We ran DFT (r2SCAN) on Pt4Au in I4/m (remark: without LO-TO splitting) and found that its highest optical phonon frequency at Γ is 164 cm-1. We ran PET-OMat-S (machine-learned potential) on AlZn₃ in R-3m (ε_biax = +3% in the (0001) plane) (remark: without LO-TO splitting) and found that its highest optical phonon frequency at Γ is 265 cm-1. When LaCu₂Si in R-3m (using the LaNi₂Si cell parameters) is calculated with DFT (PBEsol) (remark: without LO-TO splitting), the highest optical phonon frequency at Γ is 379 cm-1. When InPO₄ (indium phosphate) in F-43m is calculated with hybrid DFT (HSE06) (remark: without LO-TO splitting), the highest optical phonon frequency at Γ is 1153 cm-1.